Calculated properties

HSEsol+SOC predicts that CRhV<sub>2</sub> [P6<sub>3</sub>/mmc, No. 194] has a density of states within about 0.2 eV of the Fermi energy of 0.513 states/eV per atom.